[r2SCAN] cubic EuRa2TeO6 [Fm-3m]: mean Bader basin volume (Ra) = 26.7 Å³, mean Bader basin volume (Eu) = 16.2 Å³, mean Bader basin volume (Te) = 8.9 Å³, mean Bader basin volume (O) = 14.3 Å³
[r2SCAN] tetragonal Ba-Pt-Zn-In compound Ba2Pt4Zn3In [P-4m2]: mean Bader basin volume (Ba) = 24.2 Å³, mean Bader basin volume (Pt) = 25.8 Å³, mean Bader basin volume (Zn) = 14.5 Å³, mean Bader basin volume (In) = 19.3 Å³
[r2SCAN] tetragonal neodymium platinum silicide NdPtSi [I41md]: mean Bader basin volume (Nd) = 19.3 Å³, mean Bader basin volume (Pt) = 27.2 Å³, mean Bader basin volume (Si) = 17.4 Å³
[r2SCAN] tetragonal Ta-Nb-Mo compound TaNbMo6 [P4/mmm]: mean Bader basin volume (Ta) = 15.1 Å³, mean Bader basin volume (Nb) = 14.3 Å³, mean Bader basin volume (Mo) = 16.6 Å³
[r2SCAN] tetragonal actinium osmium aluminum silicide AcOsAl4Si2 [P4/mmm]: mean Bader basin volume (Ac) = 24.2 Å³, mean Bader basin volume (Os) = 41.7 Å³, mean Bader basin volume (Al) = 8.0 Å³, mean Bader basin volume (Si) = 27.1 Å³
[r2SCAN+rVV10] orthorhombic cesium zinc hafnium sulfide Cs2ZnHfS4 [Fddd]: mean Bader basin volume (Cs) = 39.6 Å³, mean Bader basin volume (Zn) = 13.4 Å³, mean Bader basin volume (Hf) = 14.4 Å³, mean Bader basin volume (S) = 36.6 Å³
[r2SCAN] Ti2Pd2Ag2InAl [P-4m2]: mean Bader basin volume (Ti) = 10.8 Å³, mean Bader basin volume (Pd) = 21.7 Å³, mean Bader basin volume (Ag) = 19.5 Å³, mean Bader basin volume (In) = 18.4 Å³, mean Bader basin volume (Al) = 8.9 Å³
[r2SCAN+rVV10] monoclinic AuGeSb [C2]: mean Bader basin volume (Au) = 26.2 Å³, mean Bader basin volume (Ge) = 19.8 Å³, mean Bader basin volume (Sb) = 26.9 Å³
[r2SCAN+U+rVV10] monoclinic lead manganese oxide PbMnO3 [P2/c]: mean Bader basin volume (Pb) = 23.7 Å³, mean Bader basin volume (Mn) = 6.8 Å³, mean Bader basin volume (O) = 13.4 Å³
[r2SCAN] orthorhombic sodium cobalt hydride Na3CoH6 [Pnma]: mean Bader basin volume (Na) = 9.6 Å³, mean Bader basin volume (Co) = 11.8 Å³, mean Bader basin volume (H) = 10.8 Å³
[r2SCAN+rVV10] BaSnS2 [Pmc21]: mean Bader basin volume (Ba) = 25.6 Å³, mean Bader basin volume (Sn) = 25.1 Å³, mean Bader basin volume (S) = 30.4 Å³
[r2SCAN] orthorhombic Mg-Pd-Ga compound MgPd2Ga [Cmcm]: mean Bader basin volume (Mg) = 5.3 Å³, mean Bader basin volume (Pd) = 20.5 Å³, mean Bader basin volume (Ga) = 13.5 Å³
[r2SCAN] tetragonal barium zinc fluoride BaZnF4 [I4/mcm]: mean Bader basin volume (Ba) = 23.4 Å³, mean Bader basin volume (Zn) = 11.2 Å³, mean Bader basin volume (F) = 15.7 Å³
[r2SCAN] triclinic Zr-Ti compound Zr13Ti2 [P-1]: mean Bader basin volume (Zr) = 22.7 Å³, mean Bader basin volume (Ti) = 20.2 Å³
[r2SCAN] orthorhombic Ca-Ag-Ga compound CaAgGa4 [Cmcm]: mean Bader basin volume (Ca) = 14.0 Å³, mean Bader basin volume (Ag) = 21.2 Å³, mean Bader basin volume (Ga) = 20.2 Å³
[r2SCAN+rVV10] trigonal calcium bismuth selenide Ca2Bi2Se5 [P-3m1]: mean Bader basin volume (Ca) = 13.8 Å³, mean Bader basin volume (Bi) = 24.2 Å³, mean Bader basin volume (Se) = 34.8 Å³